First-principles data

| Crystal | Case | Method | Remark | Stable charge across the gap of Si [e] |
|---|---|---|---|---|
| O vacancy near the interface of HfO2/SiO2 on Si(001) (model 2) | 0.6 Å into a-SiO₂ from interface 3, where SiO₂ meets HfO₂ (second interface), neighbours: 1 Hf, 1 Si | TASK | one site in one model; shallow levels aren't counted | 0.00 |
| complex of hydrogen with silicon-site boron close to where Si₃N₄ meets (001)-oriented Si | at a depth of 0.7 Å in the Si from interface 1 | HSE06 | one site in one model; shallow levels aren't counted; includes a wider rearrangement of the stack | 0.00 |